DFT results

fluorinated monoclinic HfO2(-111), with 18.3 F per nm², reaction HfBr2* + F* + SiBr4(g) → HfBr3* + SiFBr3(g) at a top Hf atom (originally bonded to 6 F; already out on the surface, 6.3 Å from its lattice site), in a rebuilt form of the surface, 1.31 nm² cell by rev-vdW-DF2//r2SCAN+rVV10 (remark: not checked against measurements; the surface has many rebuilt forms, and lower ones may exist; the surface is metastable, as it has a lower form) => ΔE_rxn for the ligand-uptake step -0.19 eV